Simulation summary

At the PBEsol level, Lu2PdAg (P4/mmm, No. 123) (in the Sc2PdAg lattice) shows a minimum optical phonon frequency ω_min at the Γ point (imaginary modes negative) of 85.35 1/cm.